InB5As2Sb4 (space group P3m1) by MS2 => electronic DOS in a window of about ±0.4 eV centered on the Fermi energy 0.097 states/eV per atom
monoclinic MoWTe4 (space group P2_1/m), +3% [100] uniaxial strain by PBE+D3(BJ) => electronic DOS in a window of about ±0.4 eV centered on the Fermi energy 0.369 states/eV per atom, energy relative to the unstrained structure 8.954 meV/atom, applied uniaxial stress (σ > 0 for tension) 3.843 GPa
spinel Ti2LiO4, +1.5% isotropic strain within the (001) plane by PBEsol+U => electronic DOS in a window of about ±0.4 eV centered on the Fermi energy 0.318 states/eV per atom
tetragonal Ni4ZrAs2 (space group P4_2/mnm), ε_biax = +2% in the (001) plane, all other strains zero by r²SCAN => electronic DOS in a window of about ±0.4 eV centered on the Fermi energy 0.731 states/eV per atom
trigonal CrHfSb2 (space group P-3m1), +2% isotropic strain within the (0001) plane by GGA-PBEsol => electronic DOS in a window of about ±0.4 eV centered on the Fermi energy 0.590 states/eV per atom, highest spin moment of any atom 2.664 μB, energy relative to the unstrained structure 4.925 meV/atom, mean in-plane normal stress in the tension-positive convention 1.728 GPa
monoclinic GeSi5C5Sn (space group Pm), -2% isotropic strain within the (001) plane by GGA-PBEsol => electronic DOS in a window of about ±0.4 eV centered on the Fermi energy 0.130 states/eV per atom, energy relative to the unstrained structure 10.06 meV/atom, mean in-plane normal stress in the tension-positive convention -6.447 GPa
rhombohedral ZrSi6C5Ge2 (space group R3m) by r²SCAN => electronic DOS in a window of about ±0.4 eV centered on the Fermi energy 0.215 states/eV per atom
monoclinic Ni2RuTiSi8 (space group P2/m) by GGA-PBEsol => electronic DOS in a window of about ±0.4 eV centered on the Fermi energy 0.329 states/eV per atom
Ti8Mo4CN3 (space group P-3m1) by GGA-PBEsol => electronic DOS in a window of about ±0.4 eV centered on the Fermi energy 0.868 states/eV per atom
orthorhombic LaAs2 (space group Cmce) by PBE+D3(BJ) => electronic DOS in a window of about ±0.4 eV centered on the Fermi energy 0.339 states/eV per atom
triclinic CoPt2CrO4 (space group P-1), +1.6% isotropic strain within the (010) plane by GGA-PBEsol => electronic DOS in a window of about ±0.4 eV centered on the Fermi energy 0.298 states/eV per atom, highest spin moment of any atom 2.169 μB, mean in-plane normal stress in the tension-positive convention 6.619 GPa
orthorhombic Ga2In4As3Sb3 (space group Amm2), at a pressure of 3 GPa by AM05 => electronic DOS in a window of about ±0.4 eV centered on the Fermi energy 0.301 states/eV per atom
monoclinic Ni5Ir2CoSi8 (space group Pm) by revTPSS => electronic DOS in a window of about ±0.4 eV centered on the Fermi energy 0.296 states/eV per atom
rhombohedral Ta2SSe3 (space group R3m), -3% isotropic strain within the (0001) plane by DFT-LDA => electronic DOS in a window of about ±0.4 eV centered on the Fermi energy 0.643 states/eV per atom
orthorhombic Al2CuRu (space group Cmmm), ε_biax = -1.5% in the (100) plane, all other strains zero by GGA-PBEsol => electronic DOS in a window of about ±0.4 eV centered on the Fermi energy 0.302 states/eV per atom, mean in-plane normal stress in the tension-positive convention -6.265 GPa
MnPd (space group C2/m), at 3 GPa by SCAN => electronic DOS in a window of about ±0.4 eV centered on the Fermi energy 0.525 states/eV per atom, highest spin moment of any atom 3.917 μB [observed: MnPd (CuAuI type, P4/mmm) at ambient pressure: ordered moment 4.4 μB (for Mn, 298 K, neutron diffraction)]
trigonal WTa3C2 (space group P-3m1), P-3m1 ordering, 25% unlike pairs by GGA-PBE => electronic DOS in a window of about ±0.4 eV centered on the Fermi energy 0.313 states/eV per atom
trigonal Nb3Ta3Ti2C4 (space group P3m1), ε = -1.5% along [0001], all other strain components zero by SCAN => electronic DOS in a window of about ±0.4 eV centered on the Fermi energy 0.511 states/eV per atom
tetragonal AlZr2N3 (space group I4/mmm) by GGA-PBE => electronic DOS in a window of about ±0.4 eV centered on the Fermi energy 0.181 states/eV per atom
tetragonal NiPtFeMn (space group P4mm) by GGA-PBE (remark: doubtful) => electronic DOS in a window of about ±0.4 eV centered on the Fermi energy 0.969 states/eV per atom, highest spin moment of any atom 3.563 μB
monoclinic ReMo3S4Se4 (space group Pm), +1.2% isotropic strain within the (001) plane by PBE+D3(BJ) => electronic DOS in a window of about ±0.4 eV centered on the Fermi energy 0.252 states/eV per atom, energy relative to the unstrained structure 3.176 meV/atom, mean in-plane normal stress in the tension-positive convention 2.315 GPa
cubic Fe (space group Fm-3m), AFM stacking of FM (001) layers by r²SCAN+rVV10 => electronic DOS in a window of about ±0.4 eV centered on the Fermi energy 1.045 states/eV per atom, relative energy vs. the run started from ferromagnetic order 220.2 meV per Fe atom
Hf3Zr5N8 (space group P-6m2), P-6m2 order with 12% unlike pairs by r²SCAN => electronic DOS in a window of about ±0.4 eV centered on the Fermi energy 0.247 states/eV per atom, energy per atom referenced to the P-6m2-ordered phase with 38% unlike pairs 1.674 meV/atom
cubic NiFeO2 (space group Fd-3m) by r²SCAN (remark: not the ground state) => electronic DOS in a window of about ±0.4 eV centered on the Fermi energy 0.610 states/eV per atom, DOS spin polarization near E_F -99.90 %, highest spin moment of any atom 3.703 μB